DFT results

[rev-vdW-DF2] N2H4 adsorbed on Ir(111) precovered with 7.8 CO per nm², 1.03 nm² cell (remark: the layer rearranges into a higher form than its reference, and a lower one may exist): shortest N–Ir bond length between adsorbate and surface = 2.17 Å, r_max(N–H), adsorbate-internal bonds = 1.04 Å, N–N bond length in the adsorbate = 1.47 Å